| crystal | system | functional | remark | O K-edge peak absorption cross section (single peak) [Mb] |
|---|---|---|---|---|
| a-In-Ga-O (cation ratio In:Ga = 1:5) | O atom (neighbours Ga at 1.88 Å (which has 4 O), Ga at 1.89 Å (5 O), Ga at 1.91 Å (5 O)), quenched structure 5, no defects, broadening of 1 eV, energy axis shifted so the ZnO peak matches experiment | LAK with a full core hole on r²SCAN geometries | not checked against measurements; a learned potential made the glass | 1.52 |